Calculated properties

rhombohedral AlN [R3m]; r2SCAN0; computed band gap 6.27 eV [observed: AlN (2H, P63mc): band gap 6.2 eV (direct)]
monoclinic V3Zn6Al2Ga [C2/m]; r²SCAN; mean atomic volume 13.7 Å³/atom
orthorhombic K2Ag2TiSe4 [C222]; GGA-PBEsol; formation energy per atom -0.90 eV/atom
27R-SiC [R3m], +3% uniaxial strain along [1-100]; SOGGA; strain energy 12.98 meV atom⁻¹; stress along the uniaxial loading direction (positive for tension) 13.45 GPa